Crystal & Space group & Case & Theory & Remark & Result \\
\hline
isolated slab with 6 metal-atom layers built from bulk ferroelectric Pca21 Hf0.5Zr0.5O2 in the (100) orientation & - & polar axis: c, ordering: alternate Hf and Zr planes, adsorbate loading per face: 2 H2O per 26 Å² & PBEsol on r²SCAN+rVV10 geometries & the same calculation in r2SCAN+rVV10 missed its lab check & surface formation energy (mean of both faces, relative to the crystal and free H2O at 0 K) -0.18 J m⁻² \\
bare monoclinic HfO2(001) & - & surface Hf atom (bonded to 5 O, and to O of the adsorbate; 0.8 Å below the adsorbate-free surface's top heavy atom) beside intact adsorbed H2O, coverage 0.95 per nm² & PBEsol ΔSCF on r²SCAN+rVV10 geometries & its lab check passed, but had no case like this; the surface is metastable, as it has a lower form; its calibration, in a metal, may not carry over; at best metastable, as a reacted form is lower; less sure for a transition metal in a compound & BE(Hf 4f7/2) relative to E_vac of the surface prior to adsorption (single-line experimental calibration) 21.91 eV \\
hydroxylated monoclinic ZrO2 (-111) with a bridging OH coverage of 4.5 per nm² & - & ordered monolayer of the silanetriol C4H12O3Si (O-H* + R-Si(OH)3 → O-Si(OH)2R* + H2O, R = butyl), packing density 2.25 molecules/nm², 1 per supercell & optB88-vdW on rev-vdW-DF2 geometries & not checked against measurements; the silanes aren't cross-linked; protons moved, so the layer isn't quite the equation's product; includes a rearrangement of the surface & reaction energy per molecule relative to the uncoated surface and gas-phase molecules (negative = favorable) -1.94 eV \\
bare Ge(100), with buckled dimers (p(2×2)) & - & N atom (in C6H18HfN3; bonded to 2 C, and to Ge of the surface) of the adsorbed product of the step Hf(NMe2)3* → Hf(NMe2)2* + NMe2* (earlier: Hf(NMe2)4 dissociates at its bond to NMe2), coverage 0.78 per nm² & PBEsol ΔSCF on r²SCAN+rVV10 geometries & its lab check passed, but had no case like this; the product may have lower forms & BE(N 1s) relative to E_vac of the surface prior to adsorption (single-line experimental calibration) 403.21 eV \\
amorphous SiO2 with 4.1 OH per nm² & - & etch step (*O)3Si(OH) + HF(g) + HF(g) → (*O)2SiF(OH) + *OH + HF(g) (HF breaking the Si-O back bond, with a second HF as the proton's relay), at a site where one Si atom starts bonded to O at 1.59, O at 1.61, O at 1.64, O at 1.65 Å, 1.45 nm² cell & r²SCAN+rVV10 & this method missed its lab check on barriers; a higher saddle may lie on the way; one patch of a glass that a learned potential made; one site of one small amorphous model; the saddle covers only part of the step; the surface is metastable, as it has a lower form & activation energy from the adsorbed state 1.24 eV \\
interstitial H near the interface of SiO2 on 4H-SiC(11-20) & - & 4.3 Å into the amorphous SiO2 from interface 1, bonded to 1 O at charge +1, bonded to 1 Si at charge -1, Fermi level at the VBM of 4H-SiC, against H2 molecules & HSE06 hybrid DFT & one site in one model; not checked against measurements & E_f (q = -1) 3.93 eV \\
Ir(111)-p(2×2)-O with 0.25 ML O in fcc hollow sites & - & reaction Pt(MeCp)Me3 → Pt(MeCp)Me2* + Me* (dissociative adsorption), 1.02 nm² slab cell & RPBE//r²SCAN+rVV10 & not checked against measurements & pre-reaction adsorption energy, negative when bound 0.42 eV; overall reaction energy, from the separated reactants to the product 0.42 eV \\
a-Ga-Zn-O (cation ratio Ga:Zn = 1:1) & - & Ga atom (bonded to 5 O at 1.81 to 2.03 Å), pristine structure from quench run 3 & LAK on r²SCAN geometries & such values missed their lab check; a learned potential made the glass & ⁷¹Ga QCC (C_Q) -17.9 MHz \\
O vacancy near the a-Al2O3/SnO(001) interface & - & 4.9 Å from interface 2 in a-Al2O3, coordinated by 3 Al & TASK & one site in one model; a lower structure may be missing; the same calculation in HSE06 missed its lab check & U_eff (q = +1) -0.58 eV \\
the reaction HCHO* → HCO* + H* on Ru(0001) precovered with 2.5 acac per nm² & - & 1.59 nm² cell, acac: acetylacetonate & optB88-vdW//rev-vdW-DF2 & the same calculation in rev-vdW-DF2 missed its lab check on clean surfaces' barriers & activation barrier relative to the adsorbed reactant 0.49 eV \\
the reaction 1/2 [RuCl2(CO)3]2(g) + 3 [Al(CH3)2Cl]2(g) → RuAl2(s) + 4 Al(CH3)Cl2(g) + 3 CO(g) + 8 CH3(g) & - & - & r²SCAN+rVV10//rev-vdW-DF2 & this method missed its lab check, putting depositions too far uphill & ΔE_elec of reaction 16.74 eV; reaction Gibbs energy at 200 °C with all gaseous species at partial pressures of 1 bar 7.47 eV; reaction Gibbs energy at 300 °C with all gaseous species at partial pressures of 1 bar 5.77 eV; reaction Gibbs energy at 400 °C with all gaseous species at partial pressures of 1 bar 4.10 eV \\
CH3F adsorbate on a Si/Ti-terminated (131) slab of C54-type TiSi2 (bulk axes a < b < c) & - & - & rev-vdW-DF2 & this method missed its lab check & adsorption energy (negative values indicate binding) -0.80 eV; formation energy E_f with respect to gaseous CH4, HF and H2 0.31 eV \\
wurtzite AlN & P63mc & Hf on Al's site next to Ti on Al's site, charge 0, spin 1, about C1 symmetry, nucleus: Ti with 4 N at 1.99 to 2.11 Å, part of the defect and with the most spin & PBEsol on HSE06 geometries & not checked against measurements & CQ(⁴⁷Ti) -28.7 MHz \\
fluorite calcium difluoride & - & iridium atom occupying a calcium lattice site & HSE06 hybrid DFT & this charge state isn't settled & closest iridium–fluorine distance, charge state +3 1.99 angstrom; off-center distance of the Ir dopant, charge state +3 0.00 angstrom; closest iridium–fluorine distance, charge state +2 1.98 angstrom; off-center distance of the Ir dopant, charge state +2 0.00 angstrom; closest iridium–fluorine distance, charge state +1 2.02 angstrom; off-center distance of the Ir dopant, charge state +1 0.01 angstrom \\
near-interface H interstitial in Al2O3/Si(001) & - & 6.3 Å into the amorphous Al2O3 from interface 1, the upper (001) face of Si against Al2O3, bonded to 1 O at charge +1, bonded to 2 Al at charge -1, Fermi level at the VBM of Si, against H2 molecules & r2SCAN meta-GGA & one site in one model; includes a wider rearrangement of the stack; not converged with the cell's size; not checked against measurements & E_f (q = +1) -0.45 eV \\
N on O's site with added H near the interface of amorphous HfO2 on amorphous In3GaZn2O8 & - & 0.5 Å into the amorphous In3GaZn2O8 from interface 1 & r2SCAN meta-GGA & one site in one model; includes a wider rearrangement of the stack; the passivant doesn't stay bonded at the defect; not checked against measurements & binding energy (positive if bound) relative to interstitial H 6.3 Å into the amorphous In3GaZn2O8, Fermi level at the VBM of amorphous In3GaZn2O8 -0.42 eV \\
borosilicate glass (Si30B8O72 model, Si:B = 15:4) & - & reaction B-O + HCl → B-Cl + H-O of one molecule with one B-O bond, minimum over the sampled bonds of this type & PBE0-D3(BJ) on r²SCAN+rVV10 geometries & barely checked against measurements; the glass is a bond-switching model; probably about 0.2 eV too low, to judge by coupled cluster on molecules; the attacked bond doesn't fully break & barrier height ΔE‡ relative to the infinitely separated molecule and glass 0.47 eV \\
interstitial H near the interface of h-BN on monolayer WSe2 & - & 3.3 Å into the h-BN from interface 2, bonded to 1 N at charge +1, bonded to 2 B at charge -1 & HSE06+D3(BJ) & one site in one model; this method missed its lab check & one third of the trace of the 1H hyperfine tensor A, atom with the most spin, charge state 0 973.4 MHz \\
CH3 adsorbed on Si-terminated IrSi(011) (b < a < c) precovered with 8.9 Cl nm⁻² & - & simulation cell of 1.57 nm² in the surface plane & RPBE//rev-vdW-DF2 & the same calculation in rev-vdW-DF2 missed its lab check on clean surfaces & adsorption energy (negative values indicate binding) -1.01 eV; change in adsorption energy relative to the clean surface (positive = weaker binding) 1.29 eV \\
cubic diamond (carbon) & - & lithium at a substitutional site, charge -2, spin 1/2, about C3v symmetry, nucleus: C with 3 C at 1.47 to 1.50 Å and 1 Li at 1.70 Å, 2.8 Å from the atom with the most spin, mean of 3 alike & r²SCAN on HSE06 geometries & in a test radical the isotropic part was over 25% off the all-electron value & isotropic ¹³C hyperfine coupling constant 21.6 MHz; axial component b of the carbon-13 hyperfine tensor (A∥ = a + 2b) 10.3 MHz \\
Mo(110) surface with θ_O = 0.5 ML in threefold hollow sites and (2×1) order & - & one impact of a neutral 25 eV Ar atom, θin = 0°, aimed 0.1 Å from the topmost atom, here O, along a line 0.10 Å from O 1.1 Å above the top and 1.65 Å from Mo in the top level, surface at 0 K, at peak projectile force & PBEsol on r²SCAN geometries & not checked against measurements; one trajectory, not a mean & potential energy U, with U = 0 for the slab at rest and the projectile infinitely far away 10.69 eV \\
m-Hf0.5Zr0.5O2 (-111) slab in vacuum (P21/c, 6 cation layers) & - & Hf and Zr in alternate planes, bare, doped with 1 La for Hf and 1 F for O per 44 Å² cell, dopants in the middle layers & r²SCAN+rVV10 & not checked against measurements & effective coordination number averaged over La sites 6.8; mean La bond distance 2.352 angstrom; average Bader charge of La 2.16 e; mean cation CN of F 3; mean F bond distance 2.240 angstrom; average Bader charge of F -0.79 e \\
amorphous Ga2O3 & - & O atom (bonded to 3 Ga; 3.54 Å from the defect) at an O vacancy (charge 0; the missing O was bonded to 3 Ga; nearest metals Ga at 1.6 Å, Ga at 1.7 Å, Ga at 1.8 Å, Ga at 3.2 Å and Ga at 3.4 Å) & HSE06 on r²SCAN geometries & such values missed their lab check; a learned potential made the glass & ¹⁷O NMR quadrupolar coupling parameter C_Q 5.93 MHz \\
MgO (magnesium monoxide) & - & lithium atom occupying a magnesium lattice site complexed with a nitrogen atom occupying an oxygen lattice site, minimum-energy configuration at every charge state & HSE06 hybrid DFT & not checked against measurements & defect relaxation volume for q = 0 2.7 Å^3 \\